According to r2SCAN+U, Ca2CrMoO6 in P21/c has an E$_{hull}$ of 4 meV/atom.
At the hybrid DFT (HSE06) level, an In$_{\mathrm{Si}}$ center in thortveitite-type indium disilicate (remark: further charges may be stable) shows a (1+/0) thermodynamic transition level above the valence band edge of 0.39 eV and a (1+/0) thermodynamic transition level below the conduction band edge of 4.32 eV.
According to DFT (r2SCAN), AuPd$_{7}$As$_{2}$ in I4/mmm has an electric field gradient V$_{zz}$ at Au of 1.95 ×10²¹ V/m², an asymmetry parameter η of the Au EFG tensor of 0.00, a magnitude of C$_{Q}$(Au) of 25.8 MHz and a highest NQR transition frequency for Au of 12.9 MHz.
At the DFT (r2SCAN) level, Mg2Ir2Ga in P4/mbm shows a magnitude of C$_{Q}$(Ir) of 147 MHz and a highest NQR transition frequency for Ir of 79.1 MHz.
At the r2SCAN with HSE06 band edges level, a Te$_{\mathrm{i}}$ center in ordered BeTe$_{0.75}$Se$_{0.25}$ in P$\bar{4}$m2 (in the growth regime where the defect forms most readily) shows a formation energy (E$_{F}$ = E$_{g}$/2) of 2.97 eV.
According to DFT (r2SCAN), AlAuPd$_{5}$ in P4/mmm has an electric field gradient V$_{zz}$ at Au of 1.93 ×10²¹ V/m², an asymmetry parameter η of the Au EFG tensor of 0.00, a magnitude of C$_{Q}$(Au) of 25.5 MHz and a highest NQR transition frequency for Au of 12.7 MHz.
According to DFT (r2SCAN), Sn$_{3}$IrSr$_{3}$ in C2/m has an electric field gradient V$_{zz}$ at Ir of 15.7 ×10²¹ V/m², an asymmetry parameter η of the Ir EFG tensor of 0.23, a magnitude of C$_{Q}$(Ir) of 310 MHz and a highest NQR transition frequency for Ir of 156 MHz.
At the DFT (r2SCAN) level, Pd$_{2}$Ni$_{2}$Zr$_{2}$HfSb$_{4}$ in Pm shows an elastic modulus c$_{55}$ of 35.6 GPa, an elastic modulus c$_{15}$ of 1.3 GPa, an elastic modulus c$_{25}$ of -12.6 GPa and an elastic modulus c$_{35}$ of 1.0 GPa.
At the r2SCAN+U level, MnOF$_{2}$ in P2$_{1}$/c shows a calculated direct band gap of 1.23 eV.
According to DFT (r2SCAN), Ce2VCdAs2O2 in P-4m2 has a DOS(E$_{F}$) of 0.47 per eV per atom.
According to DFT (r2SCAN), the 197Au Mössbauer spectrum of YAu2Zn in R-3m has a ΔE$_{Q}$(Au) of 1.66 mm/s, an electric field gradient V$_{zz}$ at Au of 15.6 ×10²¹ V/m² and an asymmetry parameter η of the Au EFG tensor of 0.00.
At the DFT (r2SCAN) level, Ce$_{2}$PH$_{2}$Cl in P$\bar{3}$m1 shows a calculated E$_{g}$ of 0.7 eV.
At the r2SCAN + SOC level, VNiTaS$_{4}$ in Imma shows a Ta orbital moment for magnetization along the b axis of -0.030 μB.
At the r2SCAN with HSE06 band edges level, a native vanadium interstitial in beta-silver metavanadate in Cm (at the chemical potentials of the host's decomposition phases) shows a ΔE$_{f}$(q = +5) with the Fermi energy at the VBM of -2.07 eV, a ΔE$_{f}$(q = +4) with the Fermi energy at the VBM of -1.22 eV, a ΔE$_{f}$(q = +3) with the Fermi energy at the VBM of -0.26 eV and a ΔE$_{f}$(q = +2) with the Fermi energy at the VBM of 0.96 eV.
According to DFT (r2SCAN), CuPdIrMg$_{3}$Y$_{3}$ in P$\bar{6}$ has an electric field gradient V$_{zz}$ at Ir of 23.7 ×10²¹ V/m², an asymmetry parameter η of the Ir EFG tensor of 0.00, a magnitude of C$_{Q}$(Ir) of 469 MHz and a highest NQR transition frequency for Ir of 234 MHz.
According to DFT (r2SCAN), K3NpO4(OH)2·2H2O in P21/c (at 300 K) has a percentage contribution of four-phonon processes to the scattering of heat-carrying phonons of 8 and a coherence contribution to lattice thermal conductivity in percent of 32.
At the hybrid DFT (HSE06) level, a Se$_{\mathrm{B}}$ center in chalcopyrite CuBSe$_{2}$ shows a (1+/0) thermodynamic transition level above the valence band edge of 0.13 eV, a (1+/0) thermodynamic transition level below the conduction band edge of 2.27 eV, a (0/1-) thermodynamic transition level above the valence band edge of 0.92 eV, a (0/1-) thermodynamic transition level below the conduction band edge of 1.47 eV, a (1-/2-) thermodynamic transition level above the valence band edge of 1.51 eV and a (1-/2-) thermodynamic transition level below the conduction band edge of 0.88 eV.
According to r2SCAN+U+rVV10, Fe$_{2}$Fr$_{2}$Cl$_{7}$ in Cm has a calculated E$_{g}$ of 1.4 eV.
At the DFT (r2SCAN) level, the 197Au Mössbauer spectrum of Nb12AuGa3 in Pmmm shows a ΔE$_{Q}$(Au) of 0.47 mm/s, an electric field gradient V$_{zz}$ at Au of 4.34 ×10²¹ V/m² and an asymmetry parameter η of the Au EFG tensor of 0.44.
According to DFT (r2SCAN), a V$_{\mathrm{Sc}}^{×}$ center in ScMn$_{3}$Mg$_{2}$S$_{8}$ in C2/m (Sc-rich) (remark: ends as Mg on Sc's site, 4.4 Å from a vacancy of Mg) has a variation of the total magnetic moment of -0.4 μB.
According to r2SCAN+rVV10, KHg(CN)2Cl·H2O in Pnma has a magnitude of C$_{Q}$(Hg) of 810 MHz and a highest NQR transition frequency for Hg of 405 MHz.
At the r2SCAN+rVV10 level, the 197Au Mössbauer spectrum of AuY$_{7}$Se$_{5}$ in Cmcm shows a ΔE$_{Q}$(Au) of -1.99 mm/s, an electric field gradient V$_{zz}$ at Au of -17.4 ×10²¹ V/m² and an asymmetry parameter η of the Au EFG tensor of 0.69.
According to DFT (r2SCAN), the 197Au Mössbauer spectrum of Zr2AuP in R-3m has a ΔE$_{Q}$(Au) of -2.90 mm/s, an electric field gradient V$_{zz}$ at Au of -27.4 ×10²¹ V/m² and an asymmetry parameter η of the Au EFG tensor of 0.00.
According to r2SCAN with HSE06's shift, a-Ge$_{14}$Te$_{46}$Se$_{40}$ (at.%) (remark: a learned potential made the glass; this method missed its lab check) has a n at 1550 nm of 3.487.
At the DFT (r2SCAN) level, the 197Au Mössbauer spectrum of AlAu$_{2}$Sr in Pnma shows a ΔE$_{Q}$(Au) of 3.44 mm/s, an electric field gradient V$_{zz}$ at Au of 28.3 ×10²¹ V/m² and an asymmetry parameter η of the Au EFG tensor of 0.96.
According to r2SCAN + SOC, electrons in 10H-SiC in P3m1 has a 600 K Seebeck coefficient when doped to 1e+18 carriers per cubic centimeter of -595 uV/K, a 600 K Seebeck coefficient when doped to 1e+19 carriers per cubic centimeter of -397 uV/K, a 600 K Seebeck coefficient when doped to 1e+20 carriers per cubic centimeter of -206 uV/K and a 600 K Seebeck coefficient when doped to 1e+21 carriers per cubic centimeter of -56 uV/K.
According to DFT (r2SCAN), MnCr$_{2}$Ti in F$\bar{4}$3m has an average manganese spin moment with its induced spin polarisation included of 1.26 μB.
At the DFT (r2SCAN) level, BaPtAgIn in R3m shows an electric field gradient V$_{zz}$ at Pt of 24.5 ×10²¹ V/m² and an asymmetry parameter η of the Pt EFG tensor of 0.00.
According to r2SCAN+rVV10, the 193Ir Mössbauer spectrum of BaSr2Ir in Cm has a ΔE$_{Q}$(Ir) of -0.80 mm/s, an electric field gradient V$_{zz}$ at Ir of -5.11 ×10²¹ V/m² and an asymmetry parameter η of the Ir EFG tensor of 0.34.
According to hybrid DFT (HSE06), a Ru$_{\mathrm{Si}}$ center in a-N$_{57.14}$Si$_{42.86}$ (remark: this method missed its lab check in oxides; a learned potential made the glass; only 3 of 6 sites gave a value) has a standard deviation of the vertical +2 → +1 trap level above the valence band edge, taken over sites of 0.30 eV.
At the DFT (r2SCAN) level, the 193Ir Mössbauer spectrum of IrPtO$_{4}$ in P2/m shows a ΔE$_{Q}$(Ir) of 2.31 mm/s, an electric field gradient V$_{zz}$ at Ir of 13.1 ×10²¹ V/m² and an asymmetry parameter η of the Ir EFG tensor of 0.98.
At the DFT (r2SCAN) level, the 193Ir Mössbauer spectrum of Ca5Ir in Pnma shows a ΔE$_{Q}$(Ir) of 0.91 mm/s, an electric field gradient V$_{zz}$ at Ir of 5.85 ×10²¹ V/m² and an asymmetry parameter η of the Ir EFG tensor of 0.17.